Calculations on Mo2WS5Te in No. 8 with LDA yield a formation energy per atom of -0.98 eV atom⁻¹.
With SevenNet-l3i5 (machine-learned potential), we obtain for Ga2Zn2ScSr in No. 164 a C44 of 20.31 GPa, a polycrystalline Poisson's ratio ν (Hill average) of 0.317, a longitudinal sound velocity v_l (polycrystalline) of 4.095 km/s, an isotropic aggregate V_S of 2.120 km/s and a θ_D from elastic constants of 254.6 K.